Ta$_4$AlGe [I422, tetragonal] / r²SCAN / stiffness matrix element C$_{11}$: 313 GPa / stiffness matrix element C$_{12}$: 170 GPa / stiffness matrix element C$_{13}$: 130 GPa / stiffness matrix element C$_{33}$: 347 GPa / stiffness matrix element C$_{44}$: 149 GPa / stiffness matrix element C$_{66}$: 126 GPa
MgTi$_3$Rh$_4$ [R-3m, rhombohedral] / r²SCAN (remark: elastically unstable) / stiffness matrix element C$_{11}$: 240 GPa / stiffness matrix element C$_{12}$: 161 GPa / stiffness matrix element C$_{13}$: 127 GPa / stiffness matrix element C$_{33}$: 271 GPa / stiffness matrix element C$_{44}$: 4.4 GPa / stiffness matrix element C$_{14}$: -38.9 GPa
Ba$_3$Bi$_4$ [Fdd2, orthorhombic] / r²SCAN+rVV10 / stiffness matrix element C$_{11}$: 42.1 GPa / stiffness matrix element C$_{12}$: 21.7 GPa / stiffness matrix element C$_{13}$: 16.3 GPa / stiffness matrix element C$_{22}$: 53.4 GPa / stiffness matrix element C$_{23}$: 14.0 GPa / stiffness matrix element C$_{33}$: 50.0 GPa
ternary skutterudite Co$_2$Ge$_3$Se$_3$ / r²SCAN / stiffness matrix element C$_{15}$: 0.9 GPa
Ba$_2$Bi$_2$O$_2$S$_3$ [C2/m, monoclinic] / r²SCAN+rVV10 / stiffness matrix element C$_{44}$: 21.8 GPa / stiffness matrix element C$_{55}$: 28.5 GPa / stiffness matrix element C$_{66}$: 31.7 GPa / stiffness matrix element C$_{15}$: 9.0 GPa / stiffness matrix element C$_{25}$: 8.9 GPa / stiffness matrix element C$_{35}$: 9.5 GPa
C14H6K2O18Tb2 [P-1] / r²SCAN+rVV10 / stiffness matrix element C$_{45}$: -2.0 GPa / stiffness matrix element C$_{46}$: 6.7 GPa / stiffness matrix element C$_{56}$: 3.6 GPa
Yb$_2$WO$_6$ [P2/c, monoclinic] / r²SCAN / stiffness matrix element C$_{11}$: 263 GPa / stiffness matrix element C$_{12}$: 104 GPa / stiffness matrix element C$_{13}$: 122 GPa / stiffness matrix element C$_{22}$: 320 GPa / stiffness matrix element C$_{23}$: 113 GPa / stiffness matrix element C$_{33}$: 279 GPa
Ta$_2$MnCoIr$_2$Zn$_2$ [P-4m2, tetragonal] / r²SCAN / stiffness matrix element C$_{11}$: 345 GPa / stiffness matrix element C$_{12}$: 88.6 GPa / stiffness matrix element C$_{13}$: 187 GPa / stiffness matrix element C$_{33}$: 228 GPa / stiffness matrix element C$_{44}$: 130 GPa / stiffness matrix element C$_{66}$: 34.7 GPa
GaPSe$_3$S [P1, triclinic] / r²SCAN+rVV10 / stiffness matrix element C$_{24}$: -0.8 GPa / stiffness matrix element C$_{25}$: 0.7 GPa / stiffness matrix element C$_{26}$: 2.4 GPa / stiffness matrix element C$_{34}$: 1.6 GPa / stiffness matrix element C$_{35}$: -2.5 GPa / stiffness matrix element C$_{36}$: -0.8 GPa
ordered Ga$_{0.2}$Al$_{0.8}$P [Imm2, orthorhombic] / r²SCAN / stiffness matrix element C$_{11}$: 170 GPa / stiffness matrix element C$_{12}$: 34.1 GPa / stiffness matrix element C$_{13}$: 65.9 GPa / stiffness matrix element C$_{22}$: 170 GPa / stiffness matrix element C$_{23}$: 66.1 GPa / stiffness matrix element C$_{33}$: 138 GPa
Mg$_3$Ag$_2$Ga$_4$ [C2/m, monoclinic] / r²SCAN / stiffness matrix element C$_{44}$: 23.0 GPa / stiffness matrix element C$_{55}$: 33.9 GPa / stiffness matrix element C$_{66}$: 31.2 GPa / stiffness matrix element C$_{15}$: -17.8 GPa / stiffness matrix element C$_{25}$: -14.4 GPa / stiffness matrix element C$_{35}$: -3.0 GPa
NbS3 [P21/m] / r²SCAN+rVV10 / stiffness matrix element C$_{11}$: 198 GPa / stiffness matrix element C$_{12}$: 30.6 GPa / stiffness matrix element C$_{13}$: 20.9 GPa / stiffness matrix element C$_{22}$: 204 GPa / stiffness matrix element C$_{23}$: 19.6 GPa / stiffness matrix element C$_{33}$: 57.8 GPa
La3Al [Pm-3m] / r²SCAN / stiffness matrix element C$_{11}$: 57.4 GPa / stiffness matrix element C$_{12}$: 30.4 GPa / stiffness matrix element C$_{44}$: 23.8 GPa
Mg$_2$MnHfO$_6$ [R3, rhombohedral] / r²SCAN+U / stiffness matrix element C$_{11}$: 340 GPa / stiffness matrix element C$_{12}$: 128 GPa / stiffness matrix element C$_{13}$: 121 GPa / stiffness matrix element C$_{33}$: 309 GPa / stiffness matrix element C$_{44}$: 120 GPa / stiffness matrix element C$_{14}$: -1.9 GPa
SrZnV2O7 [P21/c] / r²SCAN / stiffness matrix element C$_{46}$: -1.6 GPa
ZnMnSnO$_4$ [P4$_1$22, tetragonal] / r²SCAN+U / stiffness matrix element C$_{11}$: 252 GPa / stiffness matrix element C$_{12}$: 98.4 GPa / stiffness matrix element C$_{13}$: 121 GPa / stiffness matrix element C$_{33}$: 206 GPa / stiffness matrix element C$_{44}$: 74.0 GPa / stiffness matrix element C$_{66}$: 48.4 GPa